First-principles data

DFT-LDA predicts that Ti2Mn2Co2GaAl (P-4m2) has a magnetization M of 0.2 μB per atom.
r2SCAN meta-GGA gives AgCoW₂Nb₄ (R3̄m, #166) (keeping the Nb₄W₂CoCu lattice) a magnetization M of 0.2 μB per atom.